Simulation summary

monoclinic C4O2Se4 (space group P2_1/c, #14)
functional: r²SCAN+D3(BJ)
volume: 19.0 Å³/atom